First-principles data

Hf13Re2Te10 (P1, #1), close pair
functional: r2SCAN+rVV10
D(E) averaged from about 0.4 eV below to about 0.4 eV above E_F: 0.418 states/eV per atom

FeNi2 (P-62m, #189)
functional: r2SCAN+rVV10
D(E) averaged from about 0.4 eV below to about 0.4 eV above E_F: 0.791 states/eV per atom
DOS spin polarization near E_F: -65.88 %
largest atomic spin magnetic moment: 3.004 Bohr magnetons

Sc2SbTe (R-3m, #166), zirconium at the scandium position, 1 in 14
functional: DFT (LDA)
D(E) averaged from about 0.4 eV below to about 0.4 eV above E_F: 0.556 states/eV per atom

MnFeSi4 (P4/mmm, #123), gallium at the silicon position (next to 4 Mn and 1 Si), 1 in 36
functional: DFT-r2SCAN
D(E) averaged from about 0.4 eV below to about 0.4 eV above E_F: 0.311 states/eV per atom
DOS spin polarization near E_F: -3.59 %
net spin magnetization integrated over the cell: 8.483 Bohr magnetons
largest atomic spin magnetic moment: 1.228 Bohr magnetons

SrAg7Zn5 (C2, #5), neutral silver vacancy (next to 7 Ag, 1 Sr and 6 Zn), 26-atom cell
functional: DFT-PBEsol
D(E) averaged from about 0.4 eV below to about 0.4 eV above E_F: 0.362 states/eV per atom

LaCoGa6 (P4/mmm, #123), aluminum at the gallium position (next to 2 Co and 3 Ga), 1 in 24
functional: r2SCAN+SOC
D(E) averaged from about 0.4 eV below to about 0.4 eV above E_F: 0.392 states/eV per atom

TaCrAlC (P-6m2, #187), neutral chromium vacancy, 32-atom cell
functional: DFT-HSE06
D(E) averaged from about 0.4 eV below to about 0.4 eV above E_F: 0.281 states/eV per atom
DOS spin polarization near E_F: 12.82 %
largest atomic spin magnetic moment: 2.116 Bohr magnetons

Ge3C4 (Cm, #8), phosphorus at the germanium position (site 4 of 6), 1 in 18
functional: DFT-HSE06
D(E) averaged from about 0.4 eV below to about 0.4 eV above E_F: 0.122 states/eV per atom

Ba3Zr2TaO9 (P-3m1, #164), hafnium at the zirconium position, 1 in 4
functional: DFT-r2SCAN
D(E) averaged from about 0.4 eV below to about 0.4 eV above E_F: 0.189 states/eV per atom

PdTe2 (P-3m1)
functional: optB86b-vdW
D(E) averaged from about 0.4 eV below to about 0.4 eV above E_F: 0.492 states/eV per atom

ZrTi6N7 (R-3m, #166), fluorine at the nitrogen position (site 1 of 4), 4.76% F
functional: DFT-r2SCAN
D(E) averaged from about 0.4 eV below to about 0.4 eV above E_F: 0.394 states/eV per atom

ScHfZr6 (Amm2), neutral Sc vacancy, 32-atom cell
functional: SOGGA
D(E) averaged from about 0.4 eV below to about 0.4 eV above E_F: 1.118 states/eV per atom